First-principles data

1. MgZnTe₂ in R3m, negative charge carriers (e⁻): r²SCAN + SOC Seebeck coefficient S at T = 900 K and doping concentration 1e+18 cm⁻³ -406 μV/K, Seebeck coefficient S at T = 900 K and doping concentration 1e+19 cm⁻³ -219 μV/K, Seebeck coefficient S at T = 900 K and doping concentration 1e+20 cm⁻³ -97 μV/K